DFT results

Within DFT-r2SCAN, the 180° domain wall on (010) in polar orthorhombic (Pca21) HfO2 (with the tetragonal pattern reversed and the polar layers in register, which is locally Pbca, strained across the polar axis by 0% along a and +3% along b) (remark: not checked against measurements) is found to have a DW energy of 0.0 mJ/m², a barrier for the whole domain wall to move one step, with oxygen crossing the cation plane of 269.5 mJ/m² and a polarization change across the domain wall, with oxygen crossing the cation plane of 140.1 μC/cm².
layered hexagonal (held flat) GaN with Si on 12.5% of the cation sites and compensating vacancies on 4.17% of the cation sites (stress-free, one quasi-random Ga40Si6N48 cell) was studied in DFT-PBEsol (remark: not checked against measurements), where its lattice parameter a equals 3.265 angstrom and its lattice constant c equals 4.699 angstrom.
Within PBE0-D3(BJ)//ωB97X-D3(BJ), the gas-phase dissociation SnCl3(NiPr2) → SnCl2(NiPr2) + Cl (remark: not checked against measurements) is found to have a bond dissociation energy (BDE) at 0 K of 3.22 eV.
Within harmonic transition-state theory on optB88-vdW//rev-vdW-DF2, *SiBr2CH3 → *CH3 + *SiBr2 on the Si-terminated (112) facet of tetragonal-phase MoSi2 (remark: the same calculation in rev-vdW-DF2 missed its lab check on barriers) is found to have a log10 of the forward rate constant in s⁻¹ at 200 °C of -5.7, a log10 of the forward rate constant in s⁻¹ at 300 °C of -2.4, a log10 of the forward rate constant in s⁻¹ at 400 °C of -0.2 and a log10 of the reverse rate constant in s⁻¹ at 300 °C, per site at unit coverages of -3.5.
Within optB88-vdW//rev-vdW-DF2, SiH3SiH2* on Ni/Si-terminated NiSi(111) with Si* preadsorbed at 2.6 nm⁻² (1.16 nm² cell) (remark: the same calculation in rev-vdW-DF2 missed its lab check on clean surfaces) is found to have a formation energy relative to SiH4(g) and H2(g) of -0.74 eV and a change in adsorbate binding energy from the clean surface (positive = weakened, negative = strengthened) of 0.26 eV.
Within harmonic transition-state theory on r2SCAN+rVV10//rev-vdW-DF2, the reaction Ir(EtCp)(cod)* → Ir(cod)* + (EtCp)* on Ir(111) precovered with 5.0 O per nm² (1.61 nm² cell, cod: 1,5-cyclooctadiene) (remark: the same calculation in rev-vdW-DF2 missed its lab check on clean surfaces' barriers; the saddle is mainly another motion than the bond's breaking; may be too fast, as any rise to the separated fragments isn't counted) is found to have a log10 of the forward rate constant in s⁻¹ at 200 °C of 2.4, a log10 of the forward rate constant in s⁻¹ at 300 °C of 4.3 and a log10 of the forward rate constant in s⁻¹ at 400 °C of 5.6.
Interstitial Cl (Cl_i) in cubic Cu (space group Fm-3m) (under 1 bar each of HCl and H2, if no compound forms) was studied in PBEsol on rescaled r2SCAN geometries (remark: not checked against measurements; the small cell strains the interstitial, raising its energy), where its base-10 logarithm of the solid solubility of chlorine at 100 °C in atoms per matrix atom equals -73.0, its base-10 logarithm of the solid solubility of chlorine at 400 °C in atoms per matrix atom equals -42.7 and its base-10 logarithm of the solid solubility of chlorine at 800 °C in atoms per matrix atom equals -28.6.
SiHCH3* → CH3* + SiH* on Si-terminated IrSi(011) (b < a < c) was studied in harmonic transition-state theory on optB88-vdW//rev-vdW-DF2 (remark: the same calculation in rev-vdW-DF2 missed its lab check on barriers), where its log10 of the forward rate constant in s⁻¹ at 200 °C equals 3.2, its log10 of the forward rate constant in s⁻¹ at 300 °C equals 4.8, its log10 of the forward rate constant in s⁻¹ at 400 °C equals 6.0 and its log10 of the reverse rate constant in s⁻¹ at 300 °C, per site at unit coverages equals 5.2.